{"formula": "Si–C bond-breaking reaction between H2O and the organosilicate low-k model compound Si(OSiH₃)₂(OH)-CH₃ in the aqueous phase", "case": "3 further explicit waters, in pure water, an alternative to the lowest path found, dissociative path", "xc": "r2SCAN-D4/SMD//B3LYP-D4", "remark": "this method missed its lab check; rough, as a constrained structure stands in for a saddle", "Gibbs energy of activation at 25 °C taken as the largest increase from the reactants or any preceding minimum [kJ mol⁻¹]": 187.4}